Simulation summary

## HZO (space group No. 7), N interstitial defect (N_i), overall spin moment 0 μB when the defect charge is +1, 1 μB when it is 0
HSE06 results
remark: from an extrapolated curve; such values missed their lab check
lattice relaxation energy in charge state 0, starting from the relaxed structure of charge state +1: 4.00 eV

## corundum (alumina), substitutional Te on the O site (TeO), spin magnetic moments of 1 and 0 μB in charge states +3 and +2, respectively, metastable in charge state +3
DD-r2SCAN results
remark: one charge is never the lowest (negative U); such values missed their lab check
lattice relaxation energy in charge state +3, starting from the relaxed structure of charge state +2: 1.35 eV
dimensionless Huang–Rhys coupling constant S for the defect relaxing in charge state +3 from its charge +2 geometry: 29
effective phonon energy at charge +3, +3/+2 configuration coordinate: 38 meV
lattice relaxation energy in charge state +2, starting from the relaxed structure of charge state +3: 1.53 eV
dimensionless Huang–Rhys coupling constant S for the defect relaxing in charge state +2 from its charge +3 geometry: 32
effective phonon energy at charge +2, +3/+2 configuration coordinate: 40 meV

## monoclinic hafnium oxide, La–C defect pair (LaHf–CO), 3-fold Hf-coordinated O site, mean distance 2.08 Å, total magnetic moment 1 μB for q = +2 and 2 μB for q = +1, metastable configuration for q = +2
r2SCAN results
remark: it has rearranged away from the named sites; one charge is never the lowest (negative U); such values missed their lab check
lattice relaxation energy in charge state +2, starting from the relaxed structure of charge state +1: 1.23 eV
dimensionless Huang–Rhys coupling constant S for the defect relaxing in charge state +2 from its charge +1 geometry: 35
effective phonon energy at charge +2, +2/+1 configuration coordinate: 30 meV
lattice relaxation energy in charge state +1, starting from the relaxed structure of charge state +2: 1.41 eV
dimensionless Huang–Rhys coupling constant S for the defect relaxing in charge state +1 from its charge +2 geometry: 39
effective phonon energy at charge +1, +2/+1 configuration coordinate: 31 meV

## monoclinic zirconia (space group No. 14), substitutional Ta on the Zr site (TaZr), overall spin moment 0 μB when the defect charge is +1, 1 μB when it is 0
HSE06 results
remark: such values missed their lab check
lattice relaxation energy in charge state +1, starting from the relaxed structure of charge state 0: 0.84 eV
dimensionless Huang–Rhys coupling constant S for the defect relaxing in charge state +1 from its charge 0 geometry: 13
effective phonon energy at charge +1, +1/0 configuration coordinate: 56 meV
effective phonon energy at charge 0, +1/0 configuration coordinate: 53 meV

## hexagonal boron nitride, N vacancy (VN), overall spin moment 1 μB when the defect charge is 0, 0 μB when it is -1
HISS results
remark: such values missed their lab check
lattice relaxation energy in charge state 0, starting from the relaxed structure of charge state -1: 0.93 eV
dimensionless Huang–Rhys coupling constant S for the defect relaxing in charge state 0 from its charge -1 geometry: 20
effective phonon energy at charge 0, 0/-1 configuration coordinate: 41 meV
lattice relaxation energy in charge state -1, starting from the relaxed structure of charge state 0: 0.73 eV
dimensionless Huang–Rhys coupling constant S for the defect relaxing in charge state -1 from its charge 0 geometry: 16
effective phonon energy at charge -1, 0/-1 configuration coordinate: 38 meV

## α-gallium nitride, N–Fe defect pair (N_i–Fe_Ga), spin magnetic moments of 3 and 4 μB in charge states +1 and 0, respectively, metastable in charge state +1
r2SCAN results
remark: may be a broken-symmetry spin state; such values missed their lab check
lattice relaxation energy in charge state +1, starting from the relaxed structure of charge state 0: 0.51 eV
dimensionless Huang–Rhys coupling constant S for the defect relaxing in charge state +1 from its charge 0 geometry: 10
effective phonon energy at charge +1, +1/0 configuration coordinate: 44 meV
lattice relaxation energy in charge state 0, starting from the relaxed structure of charge state +1: 0.54 eV
dimensionless Huang–Rhys coupling constant S for the defect relaxing in charge state 0 from its charge +1 geometry: 10
effective phonon energy at charge 0, +1/0 configuration coordinate: 46 meV

## monoclinic gallium oxide, substitutional Br on the O site (BrO), O site surrounded by 3 Ga atoms averaging 1.91 Å away, m_tot(q = +3) = 0 μB, m_tot(q = +2) = 1 μB
HSE06 results
remark: one charge is never the lowest (negative U); from an extrapolated curve; such values missed their lab check
lattice relaxation energy in charge state +3, starting from the relaxed structure of charge state +2: 2.17 eV
dimensionless Huang–Rhys coupling constant S for the defect relaxing in charge state +3 from its charge +2 geometry: 49

## beta-silicon nitride (space group No. 176), substitutional Tc on the Si site (TcSi), spin magnetic moments of 2 and 3 μB in charge states -3 and -4, respectively, metastable in charge state -3
DD-r2SCAN results
remark: one charge is never the lowest (negative U); an unsure charge correction; such values missed their lab check
lattice relaxation energy in charge state -3, starting from the relaxed structure of charge state -4: 1.37 eV
lattice relaxation energy in charge state -4, starting from the relaxed structure of charge state -3: 1.29 eV

## w-aluminum nitride, substitutional C on the Al site (CAl), spin magnetic moments of 0 and 1 μB in charge states -1 and -2, respectively, metastable in charge state -1
DD-r2SCAN results
remark: it has rearranged away from the named sites; one charge is never the lowest (negative U); such values missed their lab check
lattice relaxation energy in charge state -1, starting from the relaxed structure of charge state -2: 1.60 eV

## c-silicon, F–As defect pair (F_i–As_Si), overall spin moment 0 μB when the defect charge is +2, 1 μB when it is +1
r2SCAN results
remark: one charge is never the lowest (negative U); the pair isn't bound at some charges; such values missed their lab check
lattice relaxation energy in charge state +2, starting from the relaxed structure of charge state +1: 0.17 eV
dimensionless Huang–Rhys coupling constant S for the defect relaxing in charge state +2 from its charge +1 geometry: 6.2
effective phonon energy at charge +2, +2/+1 configuration coordinate: 27 meV
effective phonon energy at charge +1, +2/+1 configuration coordinate: 17 meV
emission bandwidth at 0 K for hole capture by a center of charge +1: 0.17 eV

## α-quartz germanium dioxide (space group No. 152), substitutional Mg on the Ge site (MgGe), spin magnetic moments of 0 and 1 μB in charge states 0 and -1, respectively, metastable in charge state -1
HSE06 results
remark: it has rearranged away from the named sites; such values missed their lab check
lattice relaxation energy in charge state 0, starting from the relaxed structure of charge state -1: 2.40 eV

## diamond (carbon), Al-vacancy complex (VC–AlC), overall spin moment 1 μB when the defect charge is -2, 0 μB when it is -3
HISS results
remark: an unsure charge correction; such values missed their lab check
lattice relaxation energy in charge state -2, starting from the relaxed structure of charge state -3: 0.10 eV
dimensionless Huang–Rhys coupling constant S for the defect relaxing in charge state -2 from its charge -3 geometry: 1.8
effective phonon energy at charge -2, -2/-3 configuration coordinate: 59 meV
lattice relaxation energy in charge state -3, starting from the relaxed structure of charge state -2: 0.25 eV
dimensionless Huang–Rhys coupling constant S for the defect relaxing in charge state -3 from its charge -2 geometry: 3.1
effective phonon energy at charge -3, -2/-3 configuration coordinate: 79 meV

## wurtzite ZnO (space group P63mc), Pt on Zn's site, net spin 1 μB at charge +1 and 0 μB at charge 0
DD-r2SCAN results
remark: the spin is unsure; such values missed their lab check
lattice relaxation energy in charge state +1, starting from the relaxed structure of charge state 0: 1.11 eV
dimensionless Huang–Rhys coupling constant S for the defect relaxing in charge state +1 from its charge 0 geometry: 31
effective phonon energy at charge +1, +1/0 configuration coordinate: 32 meV
lattice relaxation energy in charge state 0, starting from the relaxed structure of charge state +1: 1.10 eV
dimensionless Huang–Rhys coupling constant S for the defect relaxing in charge state 0 from its charge +1 geometry: 43
effective phonon energy at charge 0, +1/0 configuration coordinate: 22 meV

## bixbyite In2O3 (space group Ia-3), N on O's site next to a vacancy of O, net spin 0 μB at charge +3 and 1 μB at charge +2, in a metastable form at charge +2
HSE06 results
remark: one charge is never the lowest (negative U); the pair isn't bound at some charges; depends on the cell's size; such values missed their lab check
lattice relaxation energy in charge state +3, starting from the relaxed structure of charge state +2: 0.32 eV
dimensionless Huang–Rhys coupling constant S for the defect relaxing in charge state +3 from its charge +2 geometry: 7.4
effective phonon energy at charge +3, +3/+2 configuration coordinate: 23 meV
effective phonon energy at charge +2, +3/+2 configuration coordinate: 11 meV

## HfSiO4 (space group I41/amd), Ge on Hf's site, net spin 0 μB at charge 0 and 1 μB at charge -1
HSE06 results
remark: one charge is never the lowest (negative U); such values missed their lab check
lattice relaxation energy in charge state 0, starting from the relaxed structure of charge state -1: 1.48 eV
dimensionless Huang–Rhys coupling constant S for the defect relaxing in charge state 0 from its charge -1 geometry: 37
effective phonon energy at charge 0, 0/-1 configuration coordinate: 35 meV
lattice relaxation energy in charge state -1, starting from the relaxed structure of charge state 0: 1.76 eV
dimensionless Huang–Rhys coupling constant S for the defect relaxing in charge state -1 from its charge 0 geometry: 45
effective phonon energy at charge -1, 0/-1 configuration coordinate: 35 meV

## germanium-I, Pt substitutional (PtGe)
r2SCAN with HSE06 band edges results
remark: an unsure finite-size correction; unreliable, as a larger cell changes the relaxation energy greatly; this method missed its lab check on levels
relaxation energy E_rel (hole capture, initial charge -1): 0.13 eV

## 4H-silicon carbide (space group No. 186), F–Mg defect pair (F_i–Mg_Si), Si_h site, net magnetic moment 1 μB when the charge is -2 and 0 μB when it is -3
DD-r2SCAN results
remark: one charge is never the lowest (negative U); the pair isn't bound at some charges; such values missed their lab check
lattice relaxation energy in charge state -2, starting from the relaxed structure of charge state -3: 0.62 eV
dimensionless Huang–Rhys coupling constant S for the defect relaxing in charge state -2 from its charge -3 geometry: 12
effective phonon energy at charge -2, -2/-3 configuration coordinate: 48 meV
lattice relaxation energy in charge state -3, starting from the relaxed structure of charge state -2: 0.76 eV
dimensionless Huang–Rhys coupling constant S for the defect relaxing in charge state -3 from its charge -2 geometry: 12
effective phonon energy at charge -3, -2/-3 configuration coordinate: 59 meV

## tetragonal strontium titanate, substitutional Re on the Ti site (ReTi), overall spin moment 0 μB when the defect charge is +3, 1 μB when it is +2
HISS results
remark: depends on the cell's size; may include a distortion of the host itself; such values missed their lab check
lattice relaxation energy in charge state +3, starting from the relaxed structure of charge state +2: 1.05 eV
dimensionless Huang–Rhys coupling constant S for the defect relaxing in charge state +3 from its charge +2 geometry: 18
effective phonon energy at charge +3, +3/+2 configuration coordinate: 49 meV
lattice relaxation energy in charge state +2, starting from the relaxed structure of charge state +3: 1.05 eV
dimensionless Huang–Rhys coupling constant S for the defect relaxing in charge state +2 from its charge +3 geometry: 19
effective phonon energy at charge +2, +3/+2 configuration coordinate: 48 meV

## fluorite calcium fluoride, native F interstitial (F_i), overall spin moment 1 μB when the defect charge is 0, 0 μB when it is -1
DD-r2SCAN results
remark: such values missed their lab check
lattice relaxation energy in charge state 0, starting from the relaxed structure of charge state -1: 2.29 eV
dimensionless Huang–Rhys coupling constant S for the defect relaxing in charge state 0 from its charge -1 geometry: 54
effective phonon energy at charge 0, 0/-1 configuration coordinate: 39 meV
lattice relaxation energy in charge state -1, starting from the relaxed structure of charge state 0: 2.57 eV
dimensionless Huang–Rhys coupling constant S for the defect relaxing in charge state -1 from its charge 0 geometry: 60
effective phonon energy at charge -1, 0/-1 configuration coordinate: 40 meV

## rutile titanium dioxide (space group No. 136), substitutional Re on the Ti site (ReTi), spin magnetic moments of 1 and 2 μB in charge states +2 and +1, respectively, metastable in charge state +1
r2SCAN results
remark: depends on the cell's size; such values missed their lab check
lattice relaxation energy in charge state +2, starting from the relaxed structure of charge state +1: 0.71 eV
dimensionless Huang–Rhys coupling constant S for the defect relaxing in charge state +2 from its charge +1 geometry: 13
effective phonon energy at charge +2, +2/+1 configuration coordinate: 43 meV
effective phonon energy at charge +1, +2/+1 configuration coordinate: 41 meV

## hexagonal La2O3 (space group P-3m1), C on La's site, net spin 1 μB at charge +2 and 0 μB at charge +1
HISS results
remark: the same atoms are lower as another defect; such values missed their lab check
lattice relaxation energy in charge state +2, starting from the relaxed structure of charge state +1: 1.22 eV
dimensionless Huang–Rhys coupling constant S for the defect relaxing in charge state +2 from its charge +1 geometry: 47
effective phonon energy at charge +2, +2/+1 configuration coordinate: 22 meV
lattice relaxation energy in charge state +1, starting from the relaxed structure of charge state +2: 1.46 eV
dimensionless Huang–Rhys coupling constant S for the defect relaxing in charge state +1 from its charge +2 geometry: 53
effective phonon energy at charge +1, +2/+1 configuration coordinate: 24 meV

## zinc-blende indium phosphide, native P interstitial (P_i), overall spin moment 1 μB when the defect charge is 0, 0 μB when it is -1
HSE06 results
remark: such values missed their lab check
lattice relaxation energy in charge state 0, starting from the relaxed structure of charge state -1: 0.34 eV
dimensionless Huang–Rhys coupling constant S for the defect relaxing in charge state 0 from its charge -1 geometry: 40
effective phonon energy at charge 0, 0/-1 configuration coordinate: 8 meV
lattice relaxation energy in charge state -1, starting from the relaxed structure of charge state 0: 0.32 eV
dimensionless Huang–Rhys coupling constant S for the defect relaxing in charge state -1 from its charge 0 geometry: 25
effective phonon energy at charge -1, 0/-1 configuration coordinate: 12 meV

## α-quartz SiO2 (space group P3221), N on O's site next to interstitial H, net spin 1 μB at charge +1 and 0 μB at charge 0
HISS results
remark: such values missed their lab check
lattice relaxation energy in charge state +1, starting from the relaxed structure of charge state 0: 1.43 eV
dimensionless Huang–Rhys coupling constant S for the defect relaxing in charge state +1 from its charge 0 geometry: 26
effective phonon energy at charge +1, +1/0 configuration coordinate: 47 meV
lattice relaxation energy in charge state 0, starting from the relaxed structure of charge state +1: 1.52 eV
dimensionless Huang–Rhys coupling constant S for the defect relaxing in charge state 0 from its charge +1 geometry: 25
effective phonon energy at charge 0, +1/0 configuration coordinate: 53 meV

## cubic scandium oxide, substitutional N on the O site (NO), spin magnetic moments of 1 and 2 μB in charge states +4 and +3, respectively, metastable in charge state +4
HISS results
remark: may be a broken-symmetry spin state; one charge is never the lowest (negative U); an unsure charge correction; such values missed their lab check
lattice relaxation energy in charge state +4, starting from the relaxed structure of charge state +3: 1.14 eV
dimensionless Huang–Rhys coupling constant S for the defect relaxing in charge state +4 from its charge +3 geometry: 23
effective phonon energy at charge +4, +4/+3 configuration coordinate: 42 meV
lattice relaxation energy in charge state +3, starting from the relaxed structure of charge state +4: 1.62 eV
dimensionless Huang–Rhys coupling constant S for the defect relaxing in charge state +3 from its charge +4 geometry: 30
effective phonon energy at charge +3, +4/+3 configuration coordinate: 50 meV